Task: estimate the first-order quasi-harmonic phonons in HSE06 (with r²SCAN's k-mesh correction) result for orthorhombic AlSiCN in Pmc21, no. 26.
Answer: V(300 K) from first-order QHA with HSE06 10.47 A^3/atom and degree of cancellation of the positive part of the thermal expansion by negative-γ phonon modes at 300 K with the HSE06 hybrid functional 0.00 %

Q: What does first-order quasi-harmonic phonons in HSE06 (with r²SCAN's k-mesh correction) give for wolframite-type NbScO4?
A: The V(300 K) from first-order QHA with HSE06 is 11.66 A^3/atom and the degree of cancellation of the positive part of the thermal expansion by negative-γ phonon modes at 300 K with the HSE06 hybrid functional is 5 %.